Simulation summary

PBE0-D3(BJ) predicts that the gas-phase reaction AlHBr2 → AlBr2 + H (remark: not checked against measurements) has a molar enthalpy of reaction at 298 K of 323.6 kJ/mol and a reaction entropy change, ΔSr, at 298 K and 1 bar of 116 J/(mol K).
HSE06 + Boltzmann transport with a constant relaxation time gives LuNiAl4 in Cmcm (r2SCAN cell and atomic positions, with b > c > a) (remark: the same calculation in r2SCAN missed its lab check on Hall coefficients for a constant mean free path; so anisotropic that a polycrystal's value can lie far from the mean) an ordinary Hall coefficient for B ∥ a and ωcτ ≪ 1 at 295 K (RH < 0 for electrons) of 1.54 ×10⁻¹⁰ m³/C, an ordinary RH (B ∥ b, B → 0, 295 K) of 1.14 ×10⁻¹⁰ m³/C, a low-field ordinary Hall coefficient RH at 295 K for B ∥ c of 0.627 ×10⁻¹⁰ m³/C and a direction-averaged ordinary low-field Hall coefficient RH at 295 K (negative for electrons) of 1.10 ×10⁻¹⁰ m³/C.
LDA on r²SCAN+rVV10 geometries gives a free-standing (101) film of 5 cation layers cut from tetragonal (P42/nmc) ZrO2 (indexed on a 3.6 × 3.6 × 5.2 Å cell, with 2 × (O replaced by NH) on each face per 45 Å² cell) (remark: not checked against measurements) a surface energy per unit area (mean of both faces, relative to the crystal and free NH3 and H2O at 0 K) of 2.10 J m-2, a ΔE vs. bulk m-phase (P21/c) and free NH3 and H2O at 0 K of 649.5 meV per cation, a total energy of the corresponding bulk phase relative to the bulk m-phase (P21/c) of 54.7 meV per cation and a formation energy per NH replacing one O of the pristine slab, using NH3 and producing H2O (negative if favorable) of 0.972 eV.
ωB97M-V without VV10//ωB97X-D3(BJ) gives gaseous MgCp(NHMe) (name: (cyclopentadienyl)(methylamido)magnesium) a magnitude of the dipole moment of 0.92 D.
LAK on r²SCAN geometries predicts that an O atom (neighbours Ga at 1.82 Å (which has 4 O), Ga at 1.86 Å (3 O), Zn at 1.99 Å (4 O); 2.97 Å from the defect) at an O vacancy holding one H (charge 0; as H on metal; the missing O was bonded to 1 In, 2 Ga and 1 Zn; nearest metals Ga at 1.7 Å, Ga at 1.9 Å, Zn at 1.9 Å, In at 2.6 Å and Ga at 3.2 Å) in amorphous multicomponent oxide with In, Ga and Zn cations in a mole ratio of 1:3:6 (remark: a learned potential made the glass; this form is never the stable one in HSE06) has a site-projected s spin magnetisation (PAW sphere) of 0.005 electrons and a p-orbital spin population in the atom's PAW sphere of 0.073 electrons.
PBE0-D3(BJ)//ωB97X-D3(BJ) gives the gas-phase dissociative electron attachment e⁻ + IrMeF2 → IrF2⁻ + CH3 (remark: not checked against measurements) a thermochemical threshold Eth(0 K) of -0.04 eV.
PBE0-D3(BJ)/SMD//B3LYP-D4 predicts that the rupture of the Ge–H bond of the Ge model cluster GeH(GeH3)2–H by HF(aq) (no further explicit waters, etchant at 1 mol/L, direct path with no adduct) (remark: this method missed its lab check; the change with temperature is unreliable; ωB97M-V's barriers for Ge and SiGe are far above those from measured etch rates) has a log10 of the reaction rate per bond in 1/s from the Eyring equation at 80 °C with 1 M etchant of -13.4.
r²SCAN predicts that a Ga atom (bonded to 5 O; 3.49 Å from the defect) at interstitial H (charge -1; as H on metal; nearest metals Zn at 1.6 Å, Zn at 1.7 Å, In at 2.9 Å, In at 3.1 Å and Zn at 3.3 Å) in amorphous In-Ga-Zn oxide (In:Ga:Zn = 2:1:3) (remark: such values missed their lab check; a learned potential made the glass; usually not the lowest form at this charge) has a gallium-71 quadrupolar coupling C_Q of 14.5 MHz and a quadrupolar asymmetry parameter ηQ of 0.47.
rev-vdW-DF2//r²SCAN+rVV10 predicts that the etch step *Al + *OH + HBr(g) → *Al-Br + H2O(g) (HBr turning OH into H2O) on slab of AlN(0001) with H2O on one quarter of the topmost Al atoms and OH on all the others (simulation cell of 1.00 nm²) (remark: not checked against measurements; other bonds change too; the polar slab has an unscreened field; the surface is metastable, as it has a lower form) has a net energy change from isolated reactants to isolated products of -0.25 eV, a reaction energy before product desorption (relative to isolated reactants) of -0.48 eV and a desorption energy E_des of the volatile product of 0.23 eV.
r²SCAN ΔSCF on r²SCAN+rVV10 geometries gives a Hf atom (in Cl3Hf; bonded to 3 Cl, and to 2 F and O of the surface) of reacted HfCl4 (split into Cl3Hf (on F, O and Zn) and Cl (on Zn)) on fluorinated wurtzite ZnO(10-10), with 11.9 F per nm² (coverage 0.75 × 10¹⁴ cm⁻²) (remark: not checked against measurements; the surface is metastable, as it has a lower form; other products may be lower; less sure, as electrons probably drifted into a level that the hole pulls down; less sure for a transition metal in a compound) a ΔEB(Hf 4f7/2) relative to Hf bound to 4 Cl in HfCl4(g) of -0.12 eV and a final-state term of ΔBE(Hf 4f7/2) vs. gas-phase HfCl4 (reference Hf bonded to 4 Cl) of -1.01 eV.
DD-PBE0 on HSE06 geometries predicts that the sulfur–vacancy pair in Si (elemental silicon) (charge -1, spin 1/2, about Cs symmetry, nucleus: Si with 4 Si at 2.37 to 2.43 Å, 2.43 Å from the atom with the most spin, mean of 2 alike) (remark: sensitive to the k-mesh; rough, as it's sensitive to the k-mesh; the isotropic part lacks core polarization) has a Fermi-contact hyperfine coupling a for silicon-29 of -52.7 MHz and an axial spin-dipolar term b of the ²⁹Si A-tensor (A∥ = a_iso + 2b) of -5.72 MHz.
transition-state theory on ωB97M-V//r²SCAN+rVV10 predicts that the reaction SiH3* → SiH2* + H* (decomposition of an adsorbed fragment; the group's H moves to a surface C atom that is two bonds from its site) at two neighbouring atoms of a step's edge (C-SiH3 and bare C) on stepped (0001) surface of 4H-SiC (bilayer step height), all other surface sites capped by H (A = 2.62 nm² per surface cell) (remark: r2SCAN+rVV10 missed its lab check on barriers) has a log₁₀ of the first-order rate constant for barrier crossing at 1100 °C, in s⁻¹ of 10.1, a log₁₀ of the first-order rate constant for barrier crossing at 1350 °C, in s⁻¹ of 10.6 and a log₁₀ of the first-order rate constant for barrier crossing at 1600 °C, in s⁻¹ of 10.9.
ωB97X-D3(BJ) gives an intermediate of the gas-phase reaction MoO2Br2 + Si(NH2)3 → MoO2Br + SiBr(NH2)3 (doublet, with both the old and the new bonds; second reactant: a molecular model of a K centre, which is a threefold Si with an unpaired electron; surface modeled: silicon nitride) a Mo-Br internuclear distance for the bond broken in going from reactants to products of 2.56 Å, a Mo-Br Mayer bond order (bond broken by the reaction) of 0.59, a r(Si–Br) for the bond made in the reaction of 2.39 Å and a MBO of the Si–Br bond that forms in the reaction of 0.71.
B2GP-PLYP-D3(BJ)//ωB97X-D3(BJ) gives the gas-phase dissociative electron attachment e⁻ + SiHF3 → SiF3⁻ + H (remark: not checked against measurements) a thermochemical threshold Eth(0 K) of 1.87 eV.
r²SCAN+rVV10 predicts that a free-standing (001) slab of polar orthorhombic (Pca21) Hf0.5Zr0.5O2 with 6 cation layers ([001] polar axis, alternating Hf/Zr cation planes, OH⁻ adsorption on the positive face and H⁺ adsorption on the negative face, 3 of each per 53 Å² (1×2) cell) (remark: not checked against measurements; includes the effect of the field from its faces' net charge; rough, as the bare film leaves this phase) has a reaction energy relative to the bare film per pair of charges added to the surfaces, with uptake of H2O (negative if favorable) of -2.026 eV.
r²SCAN with half a core hole gives the mean spectrum of 8 random O atoms in low-density amorphous InGaZnO4 (5.53 g/cm³) (defect-free quenched configuration #4, spectral broadening 1 eV, measured ZnO peak used as the energy calibration standard) (remark: such values missed their lab check; a learned potential made the glass) an O K-edge absorption onset at a cross section of 0.25 Mb of 531.82 eV, an intensity-weighted mean energy of the O K-edge absorption (528–548 eV) of 538.85 eV, an O K-edge XAS peak position (1st of 2 peaks) of 533.6 eV and an energy position of oxygen K-edge XANES peak 2 of 2 of 537.0 eV.
ωB97M-V//r²SCAN+rVV10 gives the reaction In(CH3)3(g) + H* → In(CH3)2* + CH4(g) (exchange with a surface group; the molecule's C atom bonds to the surface group's H atom, and the rest of the molecule stays on the surface) at a surface P atom on H:GaP(001)-2×2 (1 H/dimer, cell area 1.18 nm²) (remark: not checked against measurements) an E_ads before reaction (negative = bound) of -0.99 eV, an E(separated products) − E(separated reactants) of -1.54 eV, an energy of the adsorbed products relative to the separated reactants, before desorption of -1.77 eV and a desorption energy of the gas-phase product of 0.23 eV.
r²SCAN+rVV10 predicts that the reaction Si-O + HF → Si-F + H-O of one molecule with one Si-O bond in amorphous Hf2Si2O5N2 (at one 1.68 Å bond picked as typical, with the attacked Si bonded to 2 O and 2 N, and the leaving O to 1 Si and 2 Hf at angles of 92° and 127° to the bond) (remark: a learned potential made the glass) has a zero-point energy correction to the pre-reaction complex energy (relative to the free gas and the empty glass) of 0.06 eV.
rev-vdW-DF2 gives one Ni atom on free-standing monolayer 1H-TaS2 with O in place of one S of the upper face (where it lands from above) a net atomic charge of Ni from Bader analysis of 0.33 e, a site-projected moment of Ni (Hirshfeld scheme) of 0.00 μB, a total magnetic moment of 0 μB, a nearest-neighbour Ni–O distance of 1.93 Å, a nearest-neighbour Ni–S distance of 2.13 Å and a nearest-neighbour Ni–Ta distance of 2.61 Å.
B3LYP-D4/C-PCM with no outer waters gives aqueous [Ir(OH)5(H2O)]²⁻ (octahedral, singlet) a bond distance d(O–H) for the H with the most positive atomic charge of 0.974 Å, a zero-point energy correction of 232.1 kJ/mol and a CN_Ir of 6.
rev-vdW-DF2//r²SCAN+rVV10 gives the etch step (*N)SiF3 + HF(g) + NH3(g) → *NH + NH3(g) + SiF4(g) (HF breaking the last Si-N back bond, with NH3 as the proton's relay; once the site has reacted with 2 HF; the site also has a dative bond to *NH2) on Si3N4 (amorphous, surface NH2: 4.3 nm⁻², surface NH: 4.3 nm⁻²) (Si site with initial bond lengths Si–F 1.61, 1.61 and 1.63 Å, Si–N 1.73 and 2.15 Å, cleavage of the 1.73 Å bond, 1.16 nm² surface cell) (remark: r2SCAN+rVV10 missed its lab check on barriers; a higher saddle may lie on the way; its edge-sharing tetrahedra may be unusually reactive; one patch of a glass that a learned potential made; one site of one small amorphous model; the surface is metastable, as it has a lower form) an activation energy Ea with respect to the adsorbed reactant state of 1.06 eV and a relative TS energy (separated reactants = 0) of -0.27 eV.
B3LYP-D4/C-PCM gives the acid hydrolysis of the Si–C bond in Si(CH2SiH3)F2-CH2SiH3 (a cluster model of SiC or SiCO) by H3O⁺ in aqueous solution (direct reaction in 1 M etchant without forming an adduct, 3 extra explicit solvent waters) (remark: this method missed its lab check; probably too high, as the hydronium must stay beside the bond) a rise in G at 25 °C evaluated between the same two points as the ωB97M-V barrier of 201.6 kJ/mol.
r²SCAN+rVV10 predicts that an isolated Zn adatom on Ru(0001) (unreacted with the surface) (remark: this method missed its lab check; the program warned about an electronic state) has an E_bind vs. free atom (> 0 if bound) of 2.07 eV.
optB88-vdW//rev-vdW-DF2 gives C2H6* dissociation into C2H5* and H* on the Si-terminated C49-TiSi2(021) surface (a < c < b) (remark: not checked against measurements) a reaction energy at infinite separation of the adsorbed species of -0.45 eV.